1. amorphous phase of In-Ga-Zn-O with 1:4:1 cation stoichiometry, O atom (bonded to 2 In, 1 Ga and 1 Zn; 3.89 Å from the defect) at an O vacancy holding one H (charge -1; as H on metal; the missing O was bonded to 3 Ga and 1 Zn; nearest metals Ga at 1.5 Å, Ga at 1.8 Å, Zn at 2.2 Å, Ga at 2.4 Å and Zn at 3.4 Å): r²SCAN (remark: such values missed their lab check; a learned potential made the glass; it may ionize in a larger cell; metals trap two of the electrons, and in HSE06 such forms are almost never as stable as charge +1) C_Q(¹⁷O) 3.58 MHz, EFG tensor asymmetry 0.86
2. Pt substituting for W in amorphous W50Si20N30, mean over sites: r²SCAN (remark: not checked against measurements; a learned potential made the glass) site-substitution energy against elemental bulk Pt and W 0.45 eV
3. amorphous In-Ga oxide (In:Ga = 1:2), O atom (bonded to 3 Ga at 1.84 to 2.11 Å), defect-free, quenched sample 7: HSE06 on r2SCAN geometries (remark: such values missed their lab check; a learned potential made the glass) C_Q(¹⁷O) 4.66 MHz
4. hydroxylated monoclinic HfO2(-111), with 2.3 terminal OH and 2.3 bridging OH per nm², those unreacted O-H bonds that were held in place (3 per cell) around the step O-H* + HfBr4 → O-HfBr3* + HBr, 1.3 nm² cell: finite-field PBEsol (remark: not checked against measurements; each bond is taken as a local mode) ΣI_IR of their stretches (before the step, E ∥ surface normal) 62 km/mol
5. B diffusion along the coincidence interface of W(001) with TiN(001), matched at 8:9 surface cells, rotated by 45°, TiN strained by -0.2% and -0.2%: RPBE (remark: the same calculation in r2SCAN missed its lab check; an idealized interface) energy of substitutional B above the most favourable B configuration there 0.90 eV, ΔE(B_i) relative to the most stable B state there 0.00 eV
6. monoclinic P21/c Hf0.5Zr0.5O2 with 12.5% cation-site Eu doping and 3.12% of O sites vacant for charge compensation, stress-free, one quasi-random Hf14Zr14Eu4O62 cell: r²SCAN (remark: not checked against measurements) pseudocubic short-axis length 5.188 Å, second-longest pseudocubic lattice parameter 5.239 Å, longest cell edge in the pseudocubic setting 5.345 Å
7. vapor-phase oxidative addition (OA) step RhH(PF3)3 + SiH2Cl2 → RhH2(SiHCl2)(PF3)3: ωB97M-V//ωB97X-D3(BJ) (remark: this method missed its lab check on transition metals' reaction enthalpies) enthalpy of reaction at 298 K -103.5 kJ mol⁻¹, Gibbs free energy of the products relative to the reactants at 100 °C and 1 bar -31.4 kJ mol⁻¹, Gibbs free energy of the products relative to the reactants at 200 °C and 1 bar -11.5 kJ mol⁻¹, Gibbs free energy of the products relative to the reactants at 300 °C and 1 bar 8.4 kJ mol⁻¹, Gibbs free energy of the products relative to the reactants at 400 °C and 1 bar 28.1 kJ mol⁻¹
8. monoclinic O2Zr, hydrogen interstitial paired with a lanthanum substitutional on zirconium, charge +1, spin 1/2, about C1 symmetry, nucleus: O with 2 Zr at 2.06 to 2.13 Å, 1 O at 2.10 Å and 1 La at 2.35 Å, with the most spin: DD-PBE0 on HSE06 geometries (remark: a lower, rearranged state exists) a_iso(¹⁷O) -54.1 MHz, electron–nuclear dipolar coupling constant T for ¹⁷O (A∥ = A_iso + 2T) -79.7 MHz, ¹⁷O nuclear quadrupole coupling e²Qq/h -8.01 MHz, Voronoi spin population of the atom 0.484 electrons
9. polar Pca2₁ ZrO2 containing Ga on 12.5% of cation sites together with compensating O-site vacancies on 3.12% of O sites, (111) film at 0% biaxial strain, one quasi-random Zr28Ga4O62 cell, single domain, axis 1 the long one and 3 along the polarization as counted from fluorite: r2SCAN+rVV10 (remark: not checked against measurements; the polar phase is strongly distorted) d33,f (clamped film, out-of-plane) -2.66 pm/V
10. polar Pca2₁ Hf0.5Zr0.5O2 containing Sr on 3.12% of cation sites together with compensating O-site vacancies on 1.56% of O sites, (111) film at -2% biaxial strain, one quasi-random Zr16Hf15SrO63 cell, uniform polarization reversal through the tetragonal structure: GGA-PBEsol (remark: the same calculation in r2SCAN+rVV10 missed its lab check; the tetragonal structure is distorted; real films switch at far lower fields) intrinsic coercive field from the maximum slope of the switching path, forward 16.2 MV/cm, intrinsic coercive field from the maximum slope of the switching path, backward 9.0 MV/cm
11. NbN/Al0.86B0.14N/NbN stack in short circuit ((0001)-oriented wurtzite film, Nb-terminated (111) electrodes), 8 cation planes thick, ordered alloy with zigzag chains of the rarer cation, rock-salt NbN strained to fit the film, single domain: LDA on r2SCAN+rVV10 geometries (remark: the same calculation in r2SCAN+rVV10 missed its lab check; an electrode reconstructed; an interface reacted; includes any change in the interface's bonding) change in electron Schottky barrier height on polarization reversal (P away from minus toward the electrode) -0.39 eV
12. reaction Ru(cymene)(chd)* → Ru(chd)* + cymene* on Ru(10-11), chd: 1,3-cyclohexadiene, cymene: p-cymene: RPBE//rev-vdW-DF2 (remark: the program warned about an electronic state; the path may rise further; only an estimate, as no saddle converged) ETS relative to the gas-phase reactant 1.84 eV
13. MoC [P-6m2], Mg migration by the vacancy mechanism, on Mo's site, paired with a vacancy of Mo, rich limits set by the pure elements or spontaneous vacancies, ignoring other compounds: optB86b-vdW on r2SCAN geometries (remark: the same calculation in r2SCAN missed its lab check; diffusion in real samples may be far faster) activation energy for diffusion including vacancy formation in the molybdenum-rich limit 8.48 eV, activation energy for diffusion including vacancy formation in the carbon-rich limit 8.03 eV
14. amorphous In-Ga oxide (In:Ga = 1:5), O atom (neighbours Ga at 1.79 Å (which has 4 O), Ga at 1.82 Å (4 O); 3.7 Å from the defect) at an O vacancy (charge +2; the missing O was bonded to 4 Ga; nearest metals Ga at 2.2 Å, Ga at 2.2 Å, Ga at 2.5 Å, Ga at 2.7 Å and Ga at 3.5 Å), 1 eV broadening, energy scale calibrated to ZnO's measured peak: r2SCAN with a full core hole (remark: not checked against measurements; a learned potential made the glass) O K-edge absorption intensity at the top of peak 1 of 4 (as a cross section) 1.05 Mb, O K-edge absorption cross section at the 2nd of 4 peaks 0.92 Mb, O K-edge XANES peak cross-section (peak 3 of 4) 0.35 Mb, σ_peak (O K-edge, peak 4 of 4) 0.37 Mb
15. Al2MgO4 [Fd-3m, #227], spinel structure, in shear on (111) along [11-2], other stresses relaxed: r²SCAN (remark: past the first instability in r2SCAN) relative volume change at 35% shear strain -3.5 %, relative volume change at 38.5% shear strain -3.5 %, relative volume change at 42% shear strain -3.1 %, relative volume change at 45.5% shear strain -2.6 %, relative volume change at 49% shear strain -1.8 %, relative volume change at 50.7% shear strain -1.4 %
16. one N atom replacing one O atom in amorphous Ga-Zn oxide (Ga:Zn atomic ratio 1:1), Fermi level at the conduction band minimum, against ½N2 and ½O2: HSE (remark: a learned potential made the glass; not checked against measurements, and a related check on crystals missed) root-mean-square deviation of the formation energy from its site average, charge +1 0.41 eV, root-mean-square deviation of the formation energy from its site average, charge -1 0.29 eV